CsKScInO4 [P-1] by TPSS (remark: doubtful: it includes the strain energy of another functional's geometry) -> ΔH_mix relative to K₂ScInO₄ (P2/m) and Cs₂ScInO₄ (P2/m) 19.17 meV atom⁻¹